Calculated properties

Calculations on amorphous Ni60Nb40 with one Nb atom replaced by Zr (mean over sites) with RPBE on r2SCAN geometries (remark: not checked against measurements; a learned potential made the glass; only 2 sites gave a value; sites were chosen for an easy hop of the host's atom) yield an energy gained on bringing a Nb vacancy from far away to a neighbouring site of 0.15 eV and a migration energy for exchange with a neighbouring Nb vacancy of 0.41 eV.
Calculations on thermal ALD of ScSi on Sc/Si-terminated ScSi(010) (axes c < a < b) from Sc(Me-amd)3, then SiCl4, then H2 (doses: 10 Pa for 2 s then 100 Pa for 10 s then 100 Pa for 10 s, with 5 s purges, Me-amd: N,N'-dimethylacetamidinate) with a mean-field microkinetic model on RPBE//rev-vdW-DF2 (worse than guessing on published processes) (remark: this model missed its lab check; the model has no silicide that is richer in Si; the model has no sink for the precursor's carbon, so any that stays limits growth; some by-products' volatility is assumed; saturation is unsure, as dense layers rebuild the surface; no growth of ScSi; that may be false, as this functional puts deposition too far uphill) yield a net Sc atom uptake per ALD cycle at 200 °C of 0.00 atoms/nm², a net Sc atom uptake per ALD cycle at 300 °C of 0.00 atoms/nm² and a net Sc atom uptake per ALD cycle at 400 °C of 0.00 atoms/nm².
With rev-vdW-DF2, we obtain for RuCl2(CO)3(a) → RuCl(CO)3(a) + Cl(a) on Al-terminated RuAl(100) predosed to a coverage of 13.0 H atoms/nm² (1.07 nm² cell) (remark: this method missed its lab check on clean surfaces' barriers; the layer rearranges into a higher form than its reference, and a lower one may exist; it may split as it lands) an E_TS − E_IS, with the adsorbed reactant as initial state of 0.27 eV.
Calculations on the gas-phase abstraction Ti(N(CH3)2)2Cl2 + OH → Ti(CH3NCH2)(N(CH3)2)Cl2 + H2O with ωB97M-V//ωB97X-D3(BJ) (remark: this method missed its lab check on transition metals' reaction enthalpies) yield an enthalpy of reaction at 298 K of -183.6 kJ mol⁻¹, a reaction Gibbs energy Δ_rG at 100 °C and 1 bar of -188.4 kJ mol⁻¹, a reaction Gibbs energy Δ_rG at 200 °C and 1 bar of -189.1 kJ mol⁻¹, a reaction Gibbs energy Δ_rG at 300 °C and 1 bar of -189.7 kJ mol⁻¹ and a reaction Gibbs energy Δ_rG at 400 °C and 1 bar of -190.2 kJ mol⁻¹.
With optB88-vdW//rev-vdW-DF2, we obtain for Ni(PF3)3 adsorbed on Al-terminated Ni2Al3(10-11) (remark: the same calculation in rev-vdW-DF2 missed its lab check; some starts fell apart, so it may be short-lived) a formation energy (reference phases: Ni(s), HF(g), PH3(g), H2(g)) of -7.68 eV.
With hybrid DFT (HSE06), we obtain for the niobium-hydrogen pair (Nb_{Zr}–H_{i}) in monoclinic zirconium dioxide (P2_1/c, monoclinic) (charge -1, spin 1/2, about C1 symmetry, nucleus: O with 2 Zr at 2.02 to 2.10 Å, 1 Nb at 2.10 Å and 1 H at 2.13 Å, 2.1 Å from the atom with the most spin) an isotropic hyperfine interaction with the oxygen-17 nucleus of 3.12 MHz, a uniaxial hyperfine constant b of the oxygen-17 nucleus (A∥ = a + 2b) of -3.76 MHz, an e²qQ/h for ¹⁷O of -2.00 MHz, an electric field gradient asymmetry parameter of 0.58, a site spin magnetisation (Voronoi-cell integration) of 0.033 electrons and a p-orbital spin population in the atom's PAW sphere of 0.006 electrons.
With CCSD(T)//ωB97X-D3(BJ), we obtain for the gas-phase ion-pair formation e⁻ + Co(MeCp)H → Co(MeCp)⁺ + H⁻ + e⁻ (remark: not checked against measurements) a thermodynamic threshold (T = 0 K) of 8.91 eV.
With r2SCAN+rVV10, we obtain for the band of the antisymmetric La-O stretch of OH bonded to three La (mixed with the bend of OH bonded to three La; 2 modes per cell) at the reacting site after the step O-H* + MoO2Cl2 → O-MoO2Cl* + HCl on hydroxylated hexagonal La2O3(0001), with 10.0 OH per nm² (1.2 nm² cell) (remark: not checked against measurements; one of several forms of this termination; the product may have lower forms; less sure, as it couples to atoms that were held) an absolute IR intensity A per cell (E-field perpendicular to the surface) of 4.9 km/mol.